Calculated properties

Within PBEsol on r2SCAN geometries, dissolved Ru in VN in P-6m2 (rich limits set by the pure elements or spontaneous vacancies, ignoring other compounds) (remark: the same calculation in r2SCAN missed its lab check) is found to have an activation energy for V-vacancy-mediated diffusion at equilibrium under V-rich conditions, referenced to the most stable site of 7.35 eV and an activation energy for V-vacancy-mediated diffusion at equilibrium under N-rich conditions, referenced to the most stable site of 4.59 eV.
Within r2SCAN, dissolved Co in V2N in P-31m (rich limits set by the pure elements or spontaneous vacancies, ignoring other compounds) (remark: this method missed its lab check; this route is in doubt) is found to have an activation energy for V-vacancy-mediated diffusion at equilibrium under V-rich conditions, referenced to the most stable site of 4.96 eV and an activation energy for V-vacancy-mediated diffusion at equilibrium under N-rich conditions, referenced to the most stable site of 3.32 eV.